Calculated properties

Q: What does HSE06 give for Hf_Al-V_O in θ-Al2O3 (C2/m, No. 12) (charge state 0, S = 1/2, at the Al site coordinated by 6 O (average distance 1.93 Å) and the O site coordinated by 3 Al (average distance 1.79 Å), approximately Cs symmetry)?
A: The spin population summed over all Al atoms is 0.29 electrons, the spin population summed over all Hf atoms is 0.48 electrons and the spin population summed over all O atoms is 0.24 electrons.

Task: estimate the DD-PBE0 on HSE06 geometries result for Ge_Al-Ti_Al in w-AlN (net charge +1, electron spin 1/2, roughly Cs local symmetry).
Answer: spin population summed over all Al atoms 0.04 electrons, spin population summed over all Ge atoms 0.01 electrons, spin population summed over all N atoms 0.08 electrons and spin population summed over all Ti atoms 0.87 electrons